Computed values

| compound | symmetry | case | method | remark | formation energy E_f [eV] |
|---|---|---|---|---|---|
| Al13Os4 | P-1 | neutral Al vacancy (site 4 of 7), 34-atom cell, Os-rich | PBE | - | 0.79 |
| ordered Si0.5Ge0.5 | P1 | neutral H in an interstitial position (H_i), 32-atom supercell, Si-rich conditions | PET-OMAD-S (machine-learned potential) | - | 1.13 |
| ordered Hf0.5Ti0.5O2 | Pmc21 | neutral Hf vacancy (V_Hf), 24-atom cell, chemical potentials of the pure elements | r²SCAN+rVV10 | doubtful: it includes the strain energy of another functional's geometry | 15.70 |
| ordered Sb2Se0.5Te2.5 | P-1 | neutral Te vacancy (V_Te) (site 1 of 3), 30-atom cell, chemical potentials of the pure elements | PBE+D3(BJ) | - | 1.46 |